DFT results

DFT (r2SCAN) gives YNi4Sn [Cmmm] a cell volume per atom of 15.0 Å3/atom. HSEsol+SOC predicts that Mg2Cd2HgTe5 [R3m] has a cell volume per atom of 33.5 Å3/atom.